First-principles data

We ran r²SCAN on Zr$_{2}$CrPt (space group #123) and found that its mean spins by Hirshfeld partitioning (Cr) is 1.39 μB.

When the 197Au Mössbauer spectrum of La2Pd4AuSn3 (space group P-4m2) is calculated with r²SCAN, the quadrupole splitting (Au) is 1.69 mm/s, the field gradient Vzz (Au) is 16.0 ×10²¹ V/m² and the field gradient's asymmetry (Au) is 0.00.

We ran r²SCAN + spin-orbit coupling on Ti5TaFe6 (space group Cmmm) and found that its magnetic anisotropy constant is 0.045 MJ/m³ and its magnetic anisotropy energy is 0.0040 meV per magnetic atom.

We ran r²SCAN+rVV10 with HSE06 band edges on a tellurium dopant on a bromine site in CsNb$_{4}$Br$_{11}$ (space group #51) (Wyckoff position 4j (0.09, 0.5, 0.22)) and found that its transition level below conduction band (0/-1) is 0.25 eV.

When ordered Cd$_{0.2}$Zn$_{0.8}$Se (space group #119) is calculated with r²SCAN, the hole polaron mass is 0.74 m_e.

When a tungsten dopant on a tantalum site in TlTaS$_{3}$ (space group #62) is calculated with HSE06, the transition level above valence band (+1/0) is 0.63 eV, the transition level below conduction band (+1/0) is 0.46 eV, the transition level above valence band (0/-1) is 1.00 eV and the transition level below conduction band (0/-1) is 0.09 eV.

When La$_{2}$Ag$_{3}$Au$_{2}$ (space group #12) is calculated with r²SCAN, the field gradient Vzz (Au) is 21.7 ×10²¹ V/m² and the field gradient's asymmetry (Au) is 0.23.

When FeRh$_{6}$Ir (space group #123) is calculated with r²SCAN + spin-orbit coupling, the magnetic anisotropy constant is -1.08 MJ/m³ and the magnetic anisotropy energy is -0.74 meV per magnetic atom.

We ran HSE06 + spin-orbit coupling on a Ga$_{0.4375}$Al$_{0.5625}$N/Al$_{0.6875}$In$_{0.3125}$N heterostructure, coherently strained to (0001)-oriented GaN (remark: this method failed a lab check: barrier for holes) and found that its hole barrier from the first layer into the second is -0.130 eV.

When K$_{4}$Cu$_{3}$Br$_{10}$ (space group #139) is calculated with r²SCAN, the mean field temperature is 30 K and the Curie Weiss temperature is 7.1 K.

We ran r²SCAN on the 193Ir Mössbauer spectrum of Ca$_{2}$IrInN (space group #123) and found that its quadrupole splitting (Ir) is -6.00 mm/s, its field gradient Vzz (Ir) is -38.9 ×10²¹ V/m² and its field gradient's asymmetry (Ir) is 0.00.

We ran r²SCAN+rVV10 on the 189Os Mössbauer spectrum of RbOsH$_{2}$Cl$_{8}$ (space group #2) and found that its isomer shift against a source of ¹⁸⁹Ir (Os) is 0.13 mm/s, its quadrupole coupling (Os) is 4.44 mm/s, its field gradient Vzz (Os) is 6.24 ×10²¹ V/m² and its field gradient's asymmetry (Os) is 0.97.

When Mg$_{2}$Ir$_{5}$PtB$_{2}$ (space group #127) is calculated with r²SCAN, the field gradient Vzz (Pt) is 15.3 ×10²¹ V/m² and the field gradient's asymmetry (Pt) is 0.00.

When SmAuAl (space group #62) is calculated with r²SCAN, the field gradient Vzz (Au) is 9.25 ×10²¹ V/m², the field gradient's asymmetry (Au) is 0.91, the quadrupole coupling size (Au) is 122 MHz and the highest NQR line (Au) is 69.2 MHz.

We ran r²SCAN + spin-orbit coupling on NbWFe4 (space group P-3m1) and found that its orbital moments (spins along a, Nb) is -0.014 μB and its orbital moments (spins along a, W) is -0.081 μB.

We ran HSE06 on C migration by the vacancy mechanism in Si2N2O (space group Cmc21) (orthorhombic, on N's site, paired with a vacancy of N, charge 0) (remark: Of the many placings with an O atom on a site of N, only 15 close ones were among the starts; Another path has a saddle only 0.10 eV above this one's top, with an r2SCAN gap of just 0.7 eV; Another path has a saddle only 0.19 eV above this one's top, with an r2SCAN gap of just 0.2 eV) and found that its migration barrier (along [0 0 1]) is 5.78 eV.

We ran r²SCAN+rVV10 on the 189Os Mössbauer spectrum of orthorhombic osmium hexafluoride and found that its quadrupole coupling (Os) is -23.14 mm/s, its field gradient Vzz (Os) is -32.5 ×10²¹ V/m² and its field gradient's asymmetry (Os) is 0.71.

When LiBa$_{3}$IrO$_{6}$ (space group #15) is calculated with r²SCAN shifted to the HSE06 gap, the direct absorption at 589 nm is 13 per μm and the efficiency of an ideal solar cell 0.5 μm thick by direct absorption is 23.8 %.

When Co-B-C glass (19 at.% B and 6 at.% C, balance Co) is calculated with r²SCAN (remark: a learned potential made the glass), the Young's modulus is 163.586 GPa.

We ran r²SCAN on Mg$_{3}$HfZr$_{3}$ (space group #176) and found that its electrons outside the atoms per formula unit is 0.02.

When Yb on InAs(110) is calculated with r²SCAN, the interface energy is -3.50 J/m².

We ran r²SCAN+rVV10 on NaAuUSe$_{3}$ (space group #63) and found that its field gradient Vzz (Au) is -9.13 ×10²¹ V/m² and its field gradient's asymmetry (Au) is 0.36.

We ran r²SCAN on the 193Ir Mössbauer spectrum of La$_{3}$Ir$_{2}$ (space group #164) and found that its quadrupole splitting (Ir) is -2.38 mm/s, its field gradient Vzz (Ir) is -15.4 ×10²¹ V/m² and its field gradient's asymmetry (Ir) is 0.00.

When potassium hexafluoroplatinate(V) (space group #148) is calculated with r²SCAN, the spin wave stiffness is 240 meV Å² and the exchange stiffness is 0.84 pJ/m.

We ran r²SCAN on the 193Ir Mössbauer spectrum of La$_{2}$Ir$_{2}$In (space group #15) and found that its quadrupole splitting (Ir) is 4.64 mm/s, its field gradient Vzz (Ir) is 28.0 ×10²¹ V/m² and its field gradient's asymmetry (Ir) is 0.69.

We ran r²SCAN + spin-orbit coupling on Mg$_{2}$Ir$_{5}$B$_{2}$As (space group #127) (remark: The undoped crystal's own electrons and holes change the coefficient by 10 μV/K or more up to 10²¹ per cm³ at 300 K, up to 10²¹ at 600 K and up to 10²¹ at 900 K, and the second set's often at heavier doping and lower temperature too. Those values, of which some even have their sign reversed, hang on the overlap, and on giving electrons and holes the same relaxation time. r2SCAN can close a real gap) and found that its undoped Seebeck coefficient (a, 300 K) is -6 μV/K, its undoped Seebeck coefficient (a, 600 K) is -9 μV/K and its undoped Seebeck coefficient (a, 900 K) is -8 μV/K.

We ran r²SCAN on the 193Ir Mössbauer spectrum of Y2Ir2In3 (space group C2/m) and found that its quadrupole splitting (Ir) is 1.93 mm/s, its field gradient Vzz (Ir) is 12.3 ×10²¹ V/m² and its field gradient's asymmetry (Ir) is 0.34.

When Y2HfAu6 (space group C2/m) is calculated with r²SCAN, the field gradient Vzz (Hf) is -1.21 ×10²¹ V/m², the field gradient's asymmetry (Hf) is 0.96, the quadrupole coupling size (Hf) is 98.7 MHz and the highest NQR line (Hf) is 19.0 MHz.

When ScTi2S4 (space group C2/m) is calculated with r²SCAN (remark: With all its spins parallel, the crystal lies 7.3 meV per spin above this order in r2SCAN, which is far less than in the model. So its spins don't follow the model, and none of these values can be relied on), the Curie Weiss temperature is -50 K.

We ran r²SCAN with HSE06 band edges on tungsten on the lutetium site in Lu$_{6}$WO$_{12}$ (space group #148) (remark: further charges may be stable) and found that its zero phonon line (hole capture at charge +2) is 3.07 eV, its relaxation energy (hole capture at charge +2) is 0.93 eV, its mean phonon energy (hole capture at charge +2) is 69 meV, its lower bound on the Huang Rhys factor (hole capture at charge +2) is 13.6, its classical barrier to nonradiative capture (hole capture at charge +2) is 1.24 eV and its emission peak if radiative (hole capture at charge +2) is 2.14 eV.

When the 193Ir Mössbauer spectrum of YIrSi (space group #14) is calculated with r²SCAN, the quadrupole splitting (Ir) is 2.12 mm/s, the field gradient Vzz (Ir) is 13.0 ×10²¹ V/m² and the field gradient's asymmetry (Ir) is 0.58.

We ran r²SCAN + spin-orbit coupling on YMnPd$_{6}$ (space group #123) and found that its magnetic anisotropy constant is -0.28 MJ/m³ and its magnetic anisotropy energy is -0.23 meV per magnetic atom.